| Compound | Space group | Case | Functional | Remark | Result |
|---|---|---|---|---|---|
| cubic Ir | Fm-3m, #225 | manganese as a solute on the (111) face, vicinal (332) face without reconstruction, 12.5 Å terraces separated by close-packed B ledges (triangular microfacets), one Mn solute per 8.1 Å of ledge, replacing an outermost-layer Ir atom at the centre of the terrace | PBEsol | - | atomic magnetic moment of manganese 3.3 μ_B |
| gas-phase oxygen transfer Ir(hfac)(CO)2 + N2O → IrO(hfac)(CO)2 + N2 | - | hfac: hexafluoroacetylacetonate | ωB97M-V//ωB97X-D3(BJ) | this method missed its lab check on activation energies; a far lower saddle may exist | relative enthalpy ΔH of the singlet TS in step 1 of 2 at 298 K (separated reactants as zero) 179.9 kJ mol⁻¹ |
| alpha-Al2O3 | R-3c, #167 | Zn-for-Al substitution neighboring a Zr-for-Al substitution, most stable configuration of each charge state | HSE06 | not checked against measurements | relaxation volume in charge state 0 16.0 Å³; rate of change of formation energy with (001) in-plane biaxial tensile strain at charge 0 -457 meV/%; formation energy change per unit tensile strain under [100] uniaxial stress, defect charge 0 -160 meV/% |
| HfN | Fm-3m | interstitial C, C takes a site of N and pushes that atom out, under 1 bar each of CH4 and H2, if no compound forms | r²SCAN | not checked against measurements | base-10 logarithm of the solid solubility of carbon at 100 °C in atoms per matrix atom -61.0; base-10 logarithm of the solid solubility of carbon at 400 °C in atoms per matrix atom -31.2; base-10 logarithm of the solid solubility of carbon at 800 °C in atoms per matrix atom -17.1 |
| amorphous Ga2O3 | - | Ga atom (bonded to 5 O at 1.86 to 2.05 Å), pristine structure from quench run 8 | HSE06 on r2SCAN geometries | such values missed their lab check; a learned potential made the glass; the sign means little, as η is near 1 | ⁷¹Ga C_Q 9.7 MHz |
| clean Si0.5Ge0.5(100) with the p(2×2) buckled-dimer reconstruction | - | one impact of a neutral 35 eV Ar atom, normal incidence, aimed 0.1 Å from the highest Si atom, along a line passing 0.10 Å from Si 0.9 Å below the top and 1.97 Å from Ge 3.1 Å below the top, slab at 0 K, depths measured down from the host's highest atom, negative above it | r2SCAN molecular dynamics | one trajectory, not a mean | slab kinetic energy at 288.4 fs 6.20 eV |
| cubic FLi | Fm-3m, #225 | under (111)[11-2] shear, all other stress components relaxed | r²SCAN | - | deformation energy (1.4% strain in shear) 0.3 meV atom⁻¹; deformation energy (3.5% strain in shear) 1.6 meV atom⁻¹; deformation energy (7% strain in shear) 6.6 meV atom⁻¹; deformation energy (10.5% strain in shear) 14.9 meV atom⁻¹; deformation energy (14% strain in shear) 26.1 meV atom⁻¹; deformation energy (17.5% strain in shear) 40.0 meV atom⁻¹ |
| hydroxylated monoclinic HfO2(-111) with terminal and bridging OH densities of 2.3 and 2.3 nm⁻² respectively | - | band of the symmetric Al-C stretch of CH2 bonded to Al and C (mixed with the Hf-O stretch of OH bonded to Al and Hf; one mode per cell) at the reacting site after the step O-H* + AlEt3 → O-AlEt2* + C2H6, cell area 1.3 nm² | r2SCAN+rVV10 | not checked against measurements; the product may have lower forms | IR intensity per cell with the field normal to the surface 0.1 km/mol |
| CH3O* on CO-precovered Ru(10-15), 8.9 CO nm⁻² | - | surface cell area 1.35 nm² | rev-vdW-DF2 | this method missed its lab check on clean surfaces; the layer rearranges into a higher form than its reference, and a lower one may exist; the search may have missed a lower arrangement of the layer | formation energy referenced to gas-phase CH4, H2O and H2 0.23 eV; adsorption energy penalty vs. the clean surface (positive = weaker binding) 0.26 eV |
| Ru2Al3 | I4/mmm | Os2Al3-type structure, in shear on (010) along [100], other stresses relaxed | r²SCAN | past the first instability in r2SCAN | effective elastic constant of the slowest sound wave at shear strain γ = 24.5% 16.8 GPa; effective elastic constant of the slowest sound wave at shear strain γ = 28% 11.2 GPa |
| hafnon (HfO4Si) | - | Cu-for-Hf substitution, charge -2, spin 1/2, about C2v symmetry, nucleus: Cu with 4 O at 2.06 to 2.11 Å, part of the defect and with the most spin | HSE06 | not checked against measurements | copper-63 quadrupolar coupling constant 138 MHz; asymmetry parameter of the electric-field-gradient (EFG) tensor 0.49 |
| amorphous oxide with a metal composition of In:Ga:Zn = 1:3:6 | - | O atom (bonded to 2 Ga and 1 Zn; to 1 Ga and 2 Zn without the defect; 2.37 Å from the defect) at an O vacancy (charge +2; the missing O was bonded to 1 Ga and 3 Zn; nearest metals Zn at 1.7 Å, Ga at 2.3 Å, Ga at 2.6 Å, Zn at 2.8 Å and Zn at 2.8 Å) | LAK on r2SCAN geometries | such values missed their lab check; a learned potential made the glass; includes a lasting rearrangement of the glass | ¹⁷O QCC (C_Q) 4.67 MHz |